Simulation summary

PbCo2Mn (space group Fm-3m), -1.5% uniaxial strain along [001] / DFT-PBEsol / near-Fermi-level density of states (DOS, window half-width ≈ 0.2 eV) 0.399 states/eV per atom / average band velocity magnitude at EF 4.975 10⁵ m/s / maximum atom-resolved spin moment 3.181 Bohr magnetons / total energy per atom referenced to zero strain 1.048 meV per atom / uniaxial stress (tension positive) -1.677 GPa
NbAl8 (space group I4/mmm) / DFT-PBEsol / near-Fermi-level density of states (DOS, window half-width ≈ 0.2 eV) 0.587 states/eV per atom
Cs2MgPbP2 (space group P-4m2) / DFT-r2SCAN / near-Fermi-level density of states (DOS, window half-width ≈ 0.2 eV) 0.193 states/eV per atom
Cd2CuV (space group P4/mmm), on the lattice of VCuGa2 / DFT-PBEsol / near-Fermi-level density of states (DOS, window half-width ≈ 0.2 eV) 0.807 states/eV per atom / average band velocity magnitude at EF 2.797 10⁵ m/s / electron spin polarization in an energy window around EF -37.60 % / maximum atom-resolved spin moment 0.843 Bohr magnetons / Poisson's ratio νH in the Hill approximation 0.376 / polycrystalline longitudinal sound velocity 6.015 km s⁻¹
AsTe (space group Fm-3m) / DFT-PBEsol / near-Fermi-level density of states (DOS, window half-width ≈ 0.2 eV) 0.496 states/eV per atom / average band velocity magnitude at EF 15.77 10⁵ m/s
FePd2PtNi4 (space group Pmmm), on the lattice of FeCo2PtNi4 / DFT-HSE06 / near-Fermi-level density of states (DOS, window half-width ≈ 0.2 eV) 0.344 states/eV per atom / electron spin polarization in an energy window around EF -29.09 % / maximum atom-resolved spin moment 3.570 Bohr magnetons
CuFeS3 (space group R-3) / DFT (LDA) / near-Fermi-level density of states (DOS, window half-width ≈ 0.2 eV) 0.978 states/eV per atom / maximum atom-resolved spin moment 0.000 Bohr magnetons
VTl2F4 (space group I4/mmm) / BEEF-vdW / near-Fermi-level density of states (DOS, window half-width ≈ 0.2 eV) 0.248 states/eV per atom / electron spin polarization in an energy window around EF 82.99 % / maximum atom-resolved spin moment 2.615 Bohr magnetons
Al4PtCo2 (space group R-3m) / DFT-PBEsol / near-Fermi-level density of states (DOS, window half-width ≈ 0.2 eV) 0.386 states/eV per atom / shear modulus (VRH average) 96.30 GPa / Young's modulus E in the Hill approximation 241.3 GPa / C11 306.5 GPa / C12 102.2 GPa / C13 93.09 GPa
HfIn2C (space group P6_3/mmc) / DFT-PBEsol / near-Fermi-level density of states (DOS, window half-width ≈ 0.2 eV) 0.814 states/eV per atom / shear modulus (VRH average) 36.13 GPa / Young's modulus E in the Hill approximation 97.15 GPa / C11 147.8 GPa / C12 81.19 GPa / C13 73.78 GPa
Ni4Zr3 (space group I4/mmm) / BEEF-vdW / near-Fermi-level density of states (DOS, window half-width ≈ 0.2 eV) 0.873 states/eV per atom
Ir6VSc (space group P4/mmm), +1.5% shear strain between [100] and [001] / DFT-PBEsol / near-Fermi-level density of states (DOS, window half-width ≈ 0.2 eV) 0.756 states/eV per atom / total energy per atom referenced to zero strain 2.414 meV per atom / τ 3.623 GPa